Within rev-vdW-DF2, the band of the O-H stretch of OH bonded to Hf and Si (one mode per cell) at the reacting site after the step O-Hf(OMe)3* + H2O → O-Hf(OH)(OMe)2* + MeOH (earlier: Hf(OMe)4 monomer binds at O-H and loses OMe as MeOH) on α-cristobalite SiO2(101) with 4.9 single silanols per nm² (1.6 nm² cell) (remark: the product may have lower forms) is found to have an average bond length for the stretching mode of 0.979 Å.